Q: What does MACE-MPA-0 (machine-learned potential) give for tetragonal ordered Cd₀.₄Zn₀.₆S₀.₈Se₀.₂ [I4̄m2, #119]?
A: The shear modulus (Hill average) is 23.69 GPa, the Young's modulus (Hill average) is 62.57 GPa, the elastic constant C11 is 97.10 GPa, the elastic constant C12 is 27.67 GPa, the elastic constant C13 is 48.84 GPa and the elastic constant C33 is 79.06 GPa.

Task: estimate the r2SCAN meta-GGA result for a neutral In interstitial in In5NP4 [Cm] (30-atom cell).
Answer: largest shift of a host atom 2.080 Å

Task: estimate the HSE06 hybrid DFT result for Mo_{Zr} in tetragonal Zr₂MnIr₂NiAl₂ [P4̄m2, #115] (1 in every 8 substituted).
Answer: density of states within about 0.4 eV of the Fermi level 0.257 states/eV per atom

Q: What does r2SCAN-L give for Pb_{Al} in A15 Mo₃Al (1 in every 8 substituted) (remark: doubtful: it includes the strain energy of another functional's geometry)?
A: The substitution energy is 2.81 eV.

Q: What does HSE06 hybrid DFT give for Be_{Pt} in hexagonal Pt₃In₂ [P6₃/mmc, #194] (1 in every 24 substituted)?
A: The density of states within about 0.4 eV of the Fermi level is 0.192 states/eV per atom.

Task: estimate the HSE06 hybrid DFT result for the monoclinic Sc₃Zr₂Co₂ (001) surface [C2/m, #12] (22.3 Å thick film).
Answer: density of states within about 0.2 eV of the Fermi level 0.857 states/eV per atom

Task: estimate the r2SCAN meta-GGA result for Y5AsSb4 [I4/mmm].
Answer: volume 28.9 Å³ per atom

Task: estimate the r2SCAN+D3(BJ) result for the (010) surface of Fr2Zn2Te3 [C2/m] (8.9 Å film) (remark: doubtful: the cells may differ in a second way, such as a distortion that only some of them made, so their differences needn't come from the stated change).
Answer: electron affinity 2.28 eV

Task: estimate the HSE06 hybrid DFT result for Ni_{Pt} (4-fold site) in tetragonal Sr₂Pt₃AgSn₄ [P4̄m2, #115] (1 in every 12 substituted).
Answer: density of states within about 0.4 eV of the Fermi level 0.376 states/eV per atom

Q: What does MGGAC give for a film with its surfaces parallel to the (100) planes of NiSiSe (~8 Å thick, outermost Se replaced by S)?
A: The ionization potential is 4.98 eV.

Task: estimate the rVV10 result for I_{Te} in tetragonal ZrOTe [P4/nmm, #129] (1 in every 8 substituted).
Answer: substitution energy -0.24 eV

Q: What does r2SCAN meta-GGA give for Lu_{Sc} in tetragonal LaScP [I4/mmm, #139] (1 in every 10 substituted)?
A: The lattice constant a is 4.250 Å, the lattice constant c is 15.83 Å, the mean distance from the doped site to its 8 nearest neighbours is 2.949 Å and the change in volume per atom is 0.622 %.

Q: What does DFT (PBEsol) give for the rhombohedral Ti₂InS (112̄0) surface [R3m, #160] (8.4 Å thick film)?
A: The work function is 3.62 eV.

Task: estimate the TM result for the (100) surface of BaAg2Zn2 [I4/mmm] (7.1 Å film) (remark: doubtful: it includes the strain energy of another functional's geometry).
Answer: surface energy 0.84 J/m²

Q: What does r2SCAN+rVV10 give for Cr substituting for Fe (12-fold site) in Fe2Ge [P-62m] (1 in 18) (remark: doubtful: it includes the strain energy of another functional's geometry)?
A: The substitution energy is 0.34 eV.

Task: estimate the DFT (PBEsol) result for tetragonal WNi₈ [I4/mmm, #139] (remark: without LO-TO splitting).
Answer: highest zone-center phonon frequency 299 cm⁻¹

Q: What does r2SCAN meta-GGA give for neutral In_{Y} in tetragonal Y₂Cu₃InGa₄ [P4̄m2, #115] (30-atom cell, chemical potentials of the pure elements)?
A: The formation energy is 3.46 eV.

Task: estimate the r2SCAN meta-GGA result for the hexagonal Mg₆La₂Ge₃ (101̄0) surface [P6̄2m, #189] (7.1 Å thick film) (remark: doubtful).
Answer: density of states within about 0.2 eV of the Fermi level 0.361 states/eV per atom

Task: estimate the DFT (PBEsol) result for the tetragonal La₃Ni₂N₃P₂ (100) surface [I4/mmm, #139] (3.8 Å thick film).
Answer: surface energy 1.27 J/m²

Task: estimate the HSE06 hybrid DFT result for neutral Oᵢ in monoclinic TaNb₅As₂P₄ [Cm, #8] (36-atom cell, chemical potentials of the pure elements) (remark: doubtful: it includes the strain energy of another functional's geometry).
Answer: formation energy -1.42 eV

Q: What does PET-OMAD-S (machine-learned potential) give for the orthorhombic NbPtSi (010) surface [Pnma, #62] (9.5 Å thick film)?
A: The surface energy is 2.40 J/m².

Task: estimate the r2SCAN+D3(BJ) result for the rhombohedral Mg₄IrRh₃ (101̄0) surface [R3̄m, #166] (6.3 Å thick film).
Answer: theoretical band gap 0.00 eV

Q: What does MACE-MPA-0 (machine-learned potential) give for tetragonal Ag₂CuSnTe₄ [I4̄2m, #121] (remark: without LO-TO splitting)?
A: The highest zone-center phonon frequency is 157 cm⁻¹.

Task: estimate the HSE06@PBE result for the hexagonal ordered Si₀.₅Ge₀.₅ (0001) surface [P6̄m2, #187] (12.9 Å thick hydrogen-passivated film).
Answer: theoretical smallest direct gap 1.397 eV

Task: estimate the r2SCAN+rVV10+SOC result for the trigonal ordered Ga₀.₅Al₀.₅As (112̄0) surface [P3̄m1, #164] (5.6 Å thick film) (remark: doubtful: the cell's symmetry or starting geometry may have kept it from a lower structure).
Answer: density of states within about 0.2 eV of the Fermi level 0.451 states/eV per atom

Task: estimate the HSE06 hybrid DFT result for the (101) face of tetragonal SrHF (strontium hydride fluoride) [P4/nmm, #129] (13.3 Å thick film).
Answer: theoretical smallest direct gap 4.190 eV

Q: What does HISS give for the tetragonal NbMn₄P₂ (001) surface [P4₂/mnm, #136] (5.4 Å thick film) (remark: doubtful: it includes the strain energy of another functional's geometry)?
A: The surface energy is 2.78 J/m².

Q: What does HSE06 hybrid DFT give for P_{O} (site 6 of 6) in triclinic Lu₄Hf₃O₁₂ [P1̄, #2] (1 in every 24 substituted)?
A: The theoretical widest gap near the Fermi level is 2.072 eV, the theoretical gap between filled and empty levels is 1.856 eV, the net spin moment of the cell is 1 μB and the largest spin moment on one atom is 0.480 μB.

Task: estimate the HSE06 hybrid DFT result for the (100) surface of HfSi2C3 [Imm2] (6.4 Å film).
Answer: theoretical band gap 1.69 eV

Q: What does HSE06 hybrid DFT give for neutral Cu_{Mo} (next to 12 Al) in trigonal Mo₂CuAl₉ [P312, #149] (36-atom simulation cell)?
A: The density of states within about 0.4 eV of the Fermi level is 0.280 states/eV per atom.

Task: estimate the DFT (PBEsol) result for orthorhombic Mn₂Fe₂PdPt₅Ni₆ [Fmm2, #42].
Answer: density 13.59 g/cm³, mean distance to the nearest neighbour 2.554 Å, lattice constant a 7.308 Å, lattice constant b 7.424 Å, lattice constant c 14.91 Å and mean distance from Pt to its 12 nearest neighbours 2.635 Å

Q: What does HSE06 hybrid DFT give for the (100) surface of CaPtZnAl2 [I4mm] (8.2 Å film)?
A: The density of states within about 0.2 eV of the Fermi level is 0.491 states/eV per atom.